DFT results

NiAs-type AuSn, +1.5% uniaxial strain along [0001], other dimensions held; TASK; mean density of states in a window of roughly ±0.2 eV centred on E_F 0.297 states/eV per atom; mean Fermi speed 13.03 10⁵ m/s